{"formula": "orthorhombic Hg4MgSe3STe", "sg": "C2221", "xc": "MS1", "remark": "doubtful: it includes the strain energy of another functional's geometry", "mixing enthalpy with respect to I-4m2 MgHg4S4Te and I-4m2 MgHg4Se4Te [meV atom⁻¹]": -13.14}